Calculated properties

r2SCAN meta-GGA gives an O atom (bonded to 1 In, 1 Ga and 1 Zn; 3.77 Å from the defect) at an O vacancy holding one H (charge -1; as H on metal; the missing O was bonded to 3 In; nearest metals In at 1.7 Å, In at 1.7 Å, In at 2.2 Å, Zn at 3.1 Å and Zn at 3.3 Å) in amorphous InGaZnO4 of low density (4.75 g/cm³) (remark: such values missed their lab check; a learned potential made the glass; it may ionize in a larger cell; metals trap two of the electrons, and in HSE06 such forms are almost never as stable as charge +1) a quadrupole coupling C_Q of ¹⁷O of 5.96 MHz and a field-gradient asymmetry η of 0.47.
HSE06 on r2SCAN geometries predicts that an O atom (bonded to 3 Ga; 3.56 Å from the defect) at interstitial H (charge +1; as a hydroxyl; nearest metals Ga at 2.3 Å, Ga at 2.6 Å, Ga at 2.7 Å, Ga at 2.7 Å and Ga at 2.9 Å) in amorphous Ga2O3 (remark: such values missed their lab check; a learned potential made the glass) has a quadrupole coupling C_Q of ¹⁷O of 4.61 MHz.
LAK on r2SCAN geometries gives an O atom (bonded to 3 Ga; 2.80 Å from the defect) at interstitial H (charge -1; as a hydroxyl; nearest metals Ga at 2.2 Å, Ga at 2.2 Å, Zn at 2.4 Å, Ga at 2.9 Å and Ga at 3.1 Å) in amorphous gallium-zinc oxide (2:1 Ga:Zn) (remark: such values missed their lab check; a learned potential made the glass; metals trap two of the electrons) a quadrupole coupling C_Q of ¹⁷O of 4.35 MHz.
HSE06 on r2SCAN geometries predicts that an O atom (neighbours Ga at 1.94 Å (which has 3 O), In at 2.13 Å (5 O), In at 2.17 Å (6 O); 2.64 Å from the defect) at an O vacancy holding one H (charge -1; as H on metal; the missing O was bonded to 2 In and 2 Ga; nearest metals Ga at 1.9 Å, In at 2.1 Å, In at 2.2 Å, Ga at 2.3 Å and Ga at 3.6 Å) in amorphous indium-gallium oxide (1:1 In:Ga) (remark: such values missed their lab check; a learned potential made the glass; metals trap two of the electrons, and in HSE06 such forms are almost never as stable as charge +1) has a quadrupole coupling C_Q of ¹⁷O of 5.27 MHz and a field-gradient asymmetry η of 0.18.
LAK on r2SCAN geometries gives an O atom (bonded to 4 In; 2.66 Å from the defect) at an O vacancy with one H 2.8 Å away (charge -1; as H on metal; the missing O was bonded to 4 In; the metals nearest to the vacant site are In at 1.8 Å, In at 2.1 Å, In at 2.1 Å, In at 2.6 Å and In at 3.7 Å) in In2O3 in the amorphous phase (remark: such values missed their lab check; a learned potential made the glass; it may ionize in a larger cell; metals trap two of the electrons, and in HSE06 such forms are almost never as stable as charge +1) a quadrupole coupling C_Q of ¹⁷O of 2.58 MHz.
r2SCAN meta-GGA gives an O atom (bonded to 1 In, 1 Ga and 2 Zn; 2.84 Å from the defect) at an O vacancy holding one H (charge +1; as H on metal; the missing O was bonded to 2 In, 1 Ga and 1 Zn; nearest metals Ga at 1.7 Å, In at 2.2 Å, In at 2.5 Å, Zn at 2.5 Å and Ga at 3.2 Å) in a-In–Ga–Zn–O with cation ratio In:Ga:Zn = 2:1:3 (remark: such values missed their lab check; a learned potential made the glass; the sign means little, as η is near 1) a quadrupole coupling C_Q of ¹⁷O of 2.05 MHz and a field-gradient asymmetry η of 0.97.
r2SCAN meta-GGA predicts that an O atom (bonded to 2 Ga and 1 Zn at 1.85 to 2.00 Å) (the lower in coupling of 2 such) in amorphous gallium-zinc oxide (5:1 Ga:Zn) (sample 7, generated by quenching, no defect introduced) (remark: such values missed their lab check; a learned potential made the glass) has a quadrupole coupling C_Q of ¹⁷O of 5.16 MHz and a field-gradient asymmetry η of 0.29.
LAK on r2SCAN geometries gives an O atom (bonded to 4 In; 3.17 Å from the defect) at an O vacancy with one H 4.0 Å away (charge -1; as H on metal; the missing O was bonded to 4 In; the metals nearest to the vacant site are In at 1.7 Å, In at 1.9 Å, In at 2.0 Å, Zn at 3.7 Å and Ga at 3.8 Å) in a-In–Ga–Zn–O with cation ratio In:Ga:Zn = 4:1:1 (remark: such values missed their lab check; a learned potential made the glass; metals trap two of the electrons, and in HSE06 such forms are almost never as stable as charge +1) a quadrupole coupling C_Q of ¹⁷O of -2.09 MHz.
HSE06 on r2SCAN geometries gives an O atom (bonded to 3 In and 1 Ga; 3.12 Å from the defect) at interstitial H (charge +1; as a hydroxyl; nearest metals In at 2.5 Å, In at 2.6 Å, Ga at 2.6 Å, In at 3.0 Å and In at 3.3 Å) in amorphous indium-gallium oxide (2:1 In:Ga) (remark: such values missed their lab check; a learned potential made the glass) a quadrupole coupling C_Q of ¹⁷O of -1.88 MHz.
r2SCAN meta-GGA gives an O atom (bonded to 3 In; to 4 In without the defect; 2.98 Å from the defect) at an O vacancy holding two H (charge +2; as one H on metal and a hydroxyl; the missing O was bonded to 2 In and 1 Zn; nearest metals Zn at 1.8 Å, In at 2.2 Å, In at 2.5 Å, In at 3.4 Å and In at 3.4 Å) in amorphous In-Zn oxide (In:Zn = 5:1) (remark: such values missed their lab check; a learned potential made the glass) a quadrupole coupling C_Q of ¹⁷O of 4.48 MHz and a field-gradient asymmetry η of 0.45.
HSE06 on r2SCAN geometries predicts that an O atom (neighbours Ga at 1.88 Å (which has 4 O), Ga at 2.01 Å (5 O), In at 2.16 Å (5 O), In at 2.45 Å (5 O); 1.63 Å from the defect) at an O vacancy (charge +2; the missing O was bonded to 2 In and 1 Ga; nearest metals In at 2.1 Å, Ga at 2.2 Å, In at 2.5 Å, In at 2.9 Å and In at 3.1 Å) in amorphous In-Ga oxide (In:Ga = 1:2) (remark: such values missed their lab check; a learned potential made the glass; includes a lasting rearrangement of the glass) has a quadrupole coupling C_Q of ¹⁷O of 2.99 MHz and a field-gradient asymmetry η of 0.25.
HSE06 on r2SCAN geometries predicts that an O atom (bonded to 3 In and 1 Ga at 1.89 to 2.33 Å) in amorphous indium-gallium oxide (1:5 In:Ga) (sample 5, generated by quenching, no defect introduced) (remark: such values missed their lab check; a learned potential made the glass) has a quadrupole coupling C_Q of ¹⁷O of -3.75 MHz.